{"compound": "(101) ZnF₂", "system": "reaction Zn* + F* + HCl(g) → ZnCl* + HF(g) at a top Zn atom (originally bonded to 5 F), surface area of 1.32 nm² per cell", "method": "HSE06-D3(BJ)//r2SCAN+rVV10", "remark": "not checked against measurements", "reaction energy of the ligand's uptake [eV]": -0.50}
{"compound": "ZnO (P63mc) with V on 2.78% of the Zn sites (1.2×10²¹ cm⁻³)", "system": "periodic array of neutral dopants, at the undoped r2SCAN lattice, no spin-orbit coupling", "method": "r2SCAN meta-GGA", "remark": "the same calculation in HSE06 missed its lab check", "Fermi level above the valence band edge [eV]": 2.443, "rise of the absorption edge [eV]": 1.345, "optical effective mass of the electrons [m_e]": 0.479, "unscreened plasma energy [eV]": 1.84}
{"compound": "O vacancy near the interface of SiO₂ on 4H-SiC, polar (0001)/(000-1) faces", "system": "2.6 Å into the amorphous SiO2 from interface 2, the C face, (000-1), of 4H-SiC against SiO2, total charge 0, reaction: Si-Si + H2 → Si-H + H-Si", "method": "r2SCAN+rVV10", "remark": "one path at one site in one model; not checked against measurements", "forward barrier [eV]": 2.03, "reverse barrier [eV]": 3.28, "reaction energy (final less initial state) [eV]": -1.25}
{"compound": "fluorinated m-HfO₂(1̄11), F areal density 18.3 × 10¹⁴ cm⁻²", "system": "reaction Hf(NMe3)* + NMe3(g) → Hf(NMe3)2* at a top Hf atom (originally bonded to 6 F; already out on the surface, 6.3 Å from its lattice site), 1.31 nm² supercell with the surface rebuilt", "method": "HSE06-D3(BJ)//r2SCAN+rVV10", "remark": "not checked against measurements; includes a rearrangement of the surface; the surface has many rebuilt forms, and lower ones may exist; the surface is metastable, as it has a lower form", "reaction energy of the ligand's uptake [eV]": -1.27}
{"compound": "fluorinated rutile GeO₂ (110) facet (initially 5.6 bridging and 5.6 terminal F/nm²) at a surface uptake of 7.5 HF/nm²", "system": "reaction HF(g) → HF(surface, split or whole), surface area of 1.07 nm² per cell", "method": "RPBE//r2SCAN+rVV10", "remark": "not checked against measurements; a rebuilt layer, which a real surface needn't reach; sensitive to the slab's thickness", "mean reaction energy (from zero up to this coverage) [eV]": -0.35, "mean reaction energy (from 5.6 per nm² up to this coverage) [eV]": -0.23}
{"compound": "O_i in amorphous In₂O₃", "system": "at the position where it settles into a peroxide moiety at charge 0, one O bridging In atoms at 2.12 and 2.20 Å, the other bridging In atoms at 2.17 and 2.21 Å", "method": "HISS", "remark": "a learned potential made the glass; not checked against measurements, and a related check on crystals missed; a single hole may be bound too weakly; one site in one model; includes a lasting rearrangement of the glass", "transition level below conduction band (0/-1) [eV]": 0.31, "transition level below conduction band (-1/-2) [eV]": 1.51, "transition level above valence band (-1/-2) [eV]": 1.49}
{"compound": "unsupported 6-cation-layer ZrO₂ (001) slab cleaved from the antipolar Pbca phase", "system": "Miller indices referred to a 10.1 × 5.3 × 5.1 Å cell, clean surfaces, 2 Y substituting for Zr and 1 O vacancy per 53 Å² cell, dopants in the central layers", "method": "r2SCAN on r2SCAN+rVV10 geometries", "remark": "not checked against measurements; the doped film is only metastable; includes a rearrangement of a face", "solution energy (taking up bixbyite Y2O3 and giving off monoclinic ZrO2) [eV per Y]": 0.282, "magnitude of the change on doping in the vacuum-level step [eV]": 0.42}
{"compound": "the aqueous equilibrium [Cd(H2O)7]²⁺ + Br⁻ ⇌ [CdBr(H2O)5]⁺ + 2 H2O", "method": "ωB97M-V/SMD//B3LYP-D4 with no outer waters", "remark": "this method missed its lab check; the method's mean absolute error on like measurements is 9.3 log units", "log10 of the binding constant at 25 °C": 10.4, "standard Gibbs energy of reaction at 25 °C [kJ/mol]": -59.4}
{"compound": "tetragonal Al3 Nb1", "space_group": "I4/mmm, #139", "system": "Re_Nb defect, chemical-potential range limited by precipitation of the pure elements or by vacancies forming spontaneously, without other compounds as competing phases", "method": "PBEsol on r2SCAN geometries", "remark": "not checked against measurements", "solution energy (Nb-rich, Re from bulk Re) [eV]": 1.26, "solution energy (Al-rich, Re from bulk Re) [eV]": -0.44}
{"compound": "an extra Ir atom in borosilicate glass with four B to 15 Si", "system": "Fermi level at mid-gap", "method": "DD-PBE0 on r2SCAN geometries", "remark": "not checked against measurements; the glass is a bond-switching model", "most stable charge state [e]": 0.00}
{"compound": "isolated Si adatom on the bare InAs(110) surface", "method": "transition-state theory on HSE06//r2SCAN+rVV10 with r2SCAN+rVV10's prefactor", "remark": "the same calculation in r2SCAN+rVV10 missed its lab check on barriers; the adatom is metastable, as it's lower once it enters or rearranges the surface", "rate per path of hopping in the second easiest direction (25 °C) [s⁻¹]": 1.4e-05, "rate per path of hopping in the second easiest direction (100 °C) [s⁻¹]": 0.059, "rate per path of hopping in the second easiest direction (250 °C) [s⁻¹]": 780, "rate per path of hopping in the second easiest direction (400 °C) [s⁻¹]": 150000}
{"compound": "tetragonal Ir1 O2", "space_group": "P4₂/mnm, #136", "system": "Siᵢ defect", "method": "r2SCAN meta-GGA", "Bader charge of Si [e]": 3.26, "magnetic moment of Si [μB]": 0, "relaxation volume [Å³]": 15.3, "shortest Si-O distance [Å]": 1.67}
{"compound": "the gas-phase dissociative electron attachment e⁻ + nacnac → CH3NC(CH3)CHC(CH3)N + CH3⁻", "system": "parent molecule: the neutral radical of the N,N'-dimethyl-2,4-pentanediiminato ligand", "method": "CCSD(T)//ωB97X-D3(BJ)", "remark": "not checked against measurements", "thermochemical threshold energy at 0 K [eV]": 2.95}
{"compound": "polar Pca2₁ phase of HfO₂ with 3.12 cat.% Al and H on 1.56% of anion sites", "system": "unstressed, disorder represented by a single Hf₃₁AlO₆₃H quasirandom cell", "method": "r2SCAN+rVV10", "density [g/cm³]": 10.369, "effective polar phonon frequency [cm-1]": 314}
{"compound": "CF₂ adsorbed on a clean amorphous Al₂O₃ surface", "system": "molecular adsorption, coverage 0.90 nm⁻²", "method": "r2SCAN+rVV10", "remark": "one small patch, and a learned potential made the glass; at best metastable, as a reacted form is lower in r2SCAN+rVV10", "net Bader charge on the adsorbate [e]": -0.29, "vacuum level shift on adsorption [eV]": 0.42}
{"compound": "(0001)-oriented β-Si₃N₄ with a mixed surface termination of F (6.0 per nm²) and NH (6.0 per nm²)", "system": "etch step (*N)2SiF2 + Cl(g) → (*N)SiClF2 + *N• (Cl• breaking the Si-N back bond, from the Si side; once the site has reacted with 1 HF; the site also has a dative bond to *NH2), surface area of 1.50 nm² per cell", "method": "HSE06-D3(BJ)//r2SCAN+rVV10", "remark": "this method missed its lab check on barriers; any barrier to the etchant's arrival is left out; semilocal DFT tends to lower or remove radicals' barriers; the gas has taken charge in one state, which semilocal DFT tends to put too low; the saddle covers only a later part of the step; the saddle may be that of another motion", "activation barrier (from the adsorbed state) [eV]": 0.14, "overall barrier (largest rise from any state to a later one) [eV]": 0.14}
{"compound": "o-HfO₂", "space_group": "Pca2₁, #29", "system": "W_Hf defect, charge +1, spin 1/2, about C1 symmetry, nucleus: W with 7 O at 1.93 to 2.20 Å, part of the defect and with the most spin", "method": "r2SCAN on HSE06 geometries", "remark": "transition-metal guests' couplings missed their lab check; the electron may be partly the host's own; the orbital term is left out, and may be large; the isotropic part lacks core polarization; in a test radical the isotropic part was over 25% off the all-electron value", "axial ¹⁸³W hyperfine coupling b (A∥ = a + 2b) [MHz]": -30.2}
{"compound": "structurally distorted (100)-oriented cubic TaN with a bare surface", "system": "surface N atom (bonded to 5 Ta, and to W of the adsorbate; 0.5 Å below the adsorbate-free surface's top heavy atom) beside reacted W(NtBu)2(NMe2)2 (split into C10H24N3W (on N and Ta) and C2H6N (on Ta)), adsorbate coverage of 0.65 per nm²", "method": "r2SCAN+rVV10", "remark": "the thin slab distorts; the surface is metastable, as it has a lower form; other products may be lower", "shortest bond length N-Ta [Å]": 2.08, "longest bond length N-Ta [Å]": 2.27, "bond length N-W (to the adsorbate) [Å]": 2.22}
{"compound": "zinc-blende SiC", "system": "Al_Si–P_Si complex, lowest formation energy configuration for each q", "method": "r2SCAN meta-GGA", "remark": "not checked against measurements", "relaxation volume (charge 0) [Å³]": 0.9, "slope of the formation energy with tensile biaxial strain in the (001) plane (charge 0, minimum over orientations) [meV/%]": -26, "slope of the formation energy with tensile biaxial strain in the (001) plane (charge 0, maximum over orientations) [meV/%]": -14, "slope of the formation energy with tensile strain under uniaxial stress along [110] (charge 0, minimum over orientations) [meV/%]": -17, "slope of the formation energy with tensile strain under uniaxial stress along [110] (charge 0, maximum over orientations) [meV/%]": -7}
{"compound": "monolayer of Al₂Se₂Te adopting the α-In₂Se₃ structure, layer sequence Se–Al–Te–Al–Se from top to bottom", "system": "relaxed from a polar starting structure with the fourfold-coordinated metal at the bottom and the sixfold-coordinated one on top", "method": "r2SCAN+rVV10", "remark": "not checked against measurements; another form is lower than the polar one", "thickness between its outer atomic planes [Å]": 6.55, "height of the middle anion above the metals' mean [Å]": 0.376, "out-of-plane 2D polarization (positive upward) [pC/m]": -15.14, "electrostatic potential step (vacuum above minus below) [V]": -1.710}
{"compound": "dangling bond on a Si atom bonded to three O atoms, near the interface of nitrided SiO₂ on Si₀.₇₅Ge₀.₂₅(110) strained to Si", "system": "6.1 Å into the amorphous SiO2 from interface 1, total charge +1, reaction: Si-H + H on an anion → bare Si + H2", "method": "HSE06 + transition-state theory with a kT/h prefactor", "remark": "one path at one site in one model; this method missed its lab check", "log10 of the zero-point-corrected forward rate per second (at 125 °C)": 7.4, "log10 of the zero-point-corrected forward rate per second (at 400 °C)": 9.9, "log10 of the zero-point-corrected reverse rate per second (at 125 °C)": 10.9, "log10 of the zero-point-corrected reverse rate per second (at 400 °C)": 11.9}
{"compound": "a-In–Ga–Zn–O with cation ratio In:Ga:Zn = 3:2:1", "system": "In atom (bonded to 5 O; 3.76 Å from the defect) at an O vacancy (charge +2; the missing O was bonded to 3 In and 1 Ga; nearest metals In at 2.3 Å, In at 2.4 Å, Ga at 2.4 Å, In at 2.5 Å and Ga at 3.7 Å)", "method": "r2SCAN meta-GGA", "remark": "such values missed their lab check, which had only other elements; a learned potential made the glass", "quadrupole coupling C_Q of ¹¹⁵In [MHz]": 231, "field-gradient asymmetry η": 0.81}
{"compound": "W_Ga defect near the interface between amorphous Al₂O₃ and the amorphous InGa₃Zn₂O₈ beneath it", "system": "interface 1, depth 0.6 Å into a-InGa₃Zn₂O₈, 4 oxygen neighbors", "method": "TASK", "remark": "one site in one model; includes a wider rearrangement of the stack; a lower state of another sort isn't counted; not converged with the cell's size", "effective correlation energy U (charge +2) [eV]": -0.19}
{"compound": "anatase TiO2", "space_group": "I41/amd", "system": "Gd on Ti's site", "method": "r2SCAN meta-GGA", "remark": "the spin is unsure", "unpaired electrons outside 4f shells (charge +2)": 1, "unpaired electrons outside 4f shells (charge +1)": 0.0, "unpaired electrons outside 4f shells (charge -1)": 0.0}
{"compound": "hexagonal N1 Nb1", "space_group": "P6̄m2, #187", "system": "vacancy-assisted calcium migration, substitutional on the Nb site, paired with V_Nb", "method": "PBEsol on r2SCAN geometries", "remark": "the same calculation in r2SCAN missed its lab check; a structure wasn't relaxed in its final electronic state", "activation energy of diffusion at a fixed vacancy concentration [eV]": 2.43}
{"compound": "Ru on Ti sites of the (131) twin boundary in the C54 polymorph of TiSi₂", "system": "2.74 solutes/nm², a < b < c setting", "method": "r2SCAN + Landauer transport", "remark": "this method missed its lab check on pure metals' clean boundaries; may not be converged", "specific resistance added to the clean boundary's [fΩ m²]": 0.79, "specific resistance [fΩ m²]": 2.74, "mean electron reflection probability [%]": 63.1, "Landauer conductance per area [×10¹⁵ S/m²]": 0.2305}
{"compound": "the gas-phase dissociative ionization e⁻ + Sn(iPr)(NMe2) → Sn(iPr) + NMe2⁺ (rearranged) + 2 e⁻", "method": "ωB97M-V//ωB97X-D3(BJ)", "remark": "not checked against measurements", "thermochemical threshold energy at 0 K [eV]": 8.45}
{"compound": "a-SiO₂/r-SnO₂(101)", "system": "Si atom (bonded to 5 O at 1.61 to 1.96 Å; 1.3 Å into the amorphous SiO2 from the interface) in a stack", "method": "PBEsol ΔSCF on HSE06 geometries", "remark": "atoms' shifts narrowly missed their lab check; one small model of the interface; the frozen core made Si's shifts 12% too large in test molecules", "core-level Si 2p binding-energy shift (relative to the mean line inside the amorphous SiO2) [eV]": 0.07, "initial-state part of the Si 2p shift (relative to the mean line inside the amorphous SiO2) [eV]": 0.58, "final-state (screening) part of the Si 2p shift (relative to the mean line inside the amorphous SiO2) [eV]": -0.51}
{"compound": "layered hexagonal (held flat) GaN with Fe on 8.33% of the cation sites", "system": "stress-free, one quasi-random Ga44Fe4N48 cell", "method": "HSE06 on r2SCAN+rVV10 geometries", "remark": "not checked against measurements", "highest filled level relative to the wurtzite phase's (aligned at the anions) [eV]": 0.35, "lowest empty level relative to the wurtzite phase's (aligned at the anions) [eV]": -0.21}
{"compound": "Nb adatom on Nb(100)", "method": "r2SCAN+rVV10", "remark": "this method missed its lab check on metal adatoms", "adsorption energy from the free atom (negative if bound) [eV]": -6.331}
{"compound": "a free-standing (0001) film of 7 cation layers cut from wurtzite (P63mc) AlN", "system": "2×2 cell, with 3 × (OH⁻ added on the positive face and H⁺ added on the negative face), doped with 1 In for Al per 33 Å² cell, dopants in the outermost cation layer at the polarization's negative face", "method": "r2SCAN+rVV10", "remark": "not checked against measurements; sensitive to the arrangement of H", "change on doping in the vacuum-level step (polarization's positive face minus polarization's negative face) [eV]": 0.01}
{"compound": "(101)-oriented α-cristobalite SiO₂ with a single-silanol surface concentration of 4.9 × 10¹⁴ cm⁻²", "system": "Al atom (in CH3AlClO3; bonded to C and Cl, and to 2 O of the surface) of the adsorbed product of the step O-AlMeCl* + O3 → O-AlCl(CH2-OOOH)* (earlier: AlMe2Cl monomer binds at O-H and loses Me as CH4), adsorbate coverage of 0.61 per nm²", "method": "PBEsol ΔSCF on r2SCAN+rVV10 geometries", "remark": "its lab check passed, but had no case like this; its calibration, in a metal, may not carry over; the product may have lower forms", "core-level Al 2p3/2 binding energy (from the vacuum level of the adsorbate-free surface, calibrated to one measured line) [eV]": 80.04}